Simulation summary

## SrMgIn2Ga2 (P-3m1, trigonal)
r2SCAN results
imaginary part of the dielectric constant due to interband transitions at 0.5 eV: 33
imaginary part of the dielectric constant due to interband transitions at 0.75 eV: 29
imaginary part of the dielectric constant due to interband transitions at 1 eV: 45
imaginary part of the dielectric constant due to interband transitions at 1.25 eV: 29
imaginary part of the dielectric constant due to interband transitions at 1.5 eV: 25
imaginary part of the dielectric constant due to interband transitions at 2 eV: 26

## LaNiRhSbP (P4/nmm, tetragonal)
r2SCAN results
imaginary part of the dielectric constant due to interband transitions at 0.5 eV: 39
imaginary part of the dielectric constant due to interband transitions at 0.75 eV: 35
imaginary part of the dielectric constant due to interband transitions at 1 eV: 43
imaginary part of the dielectric constant due to interband transitions at 1.25 eV: 26
imaginary part of the dielectric constant due to interband transitions at 1.5 eV: 20
imaginary part of the dielectric constant due to interband transitions at 2 eV: 19